Simulation summary

crystal, symmetry, case, theory, remark, A(⁹¹Zr) principal value (smallest in magnitude) [MHz], intermediate-magnitude principal value of the ⁹¹Zr hyperfine tensor [MHz], ⁹¹Zr hyperfine interaction tensor eigenvalue of greatest magnitude [MHz]
monoclinic ZrO₂, -, "H–Y complex (Hᵢ–Y_Zr), charge -1, spin 1/2, about C1 symmetry, nucleus: Zr with 7 O at 2.08 to 2.26 Å, 3.24 Å from the atom with the most spin", HSE06 hybrid DFT, "hardly checked against measurements for such a metal; this charge is never the stable one; much of the isotropic part may be the PAW potential's error; the isotropic part is numerically unsure by about 3 MHz; the orbital term is left out, and may be large; the isotropic part lacks core polarization", 17.7, 33.9, 38.6
hafnium zirconium oxide HfZrO₄, Pc, "vacancy–Ga complex (Vac_O–Ga_Hf), polar orthorhombic phase, Hf and Zr in alternate (001) planes, charge -2, spin 1/2, on the O site with 2 Hf and 1 Zr at a mean 2.11 Å, about C1 symmetry, nucleus: Zr with 7 O at 2.04 to 2.25 Å, 3.52 Å from the atom with the most spin", HSE06 hybrid DFT, "hardly checked against measurements for such a metal; much of the isotropic part may be the PAW potential's error; the isotropic part is numerically unsure by about 3 MHz; the orbital term is left out, and may be large; the isotropic part lacks core polarization", -8.37, -9.74, -11.4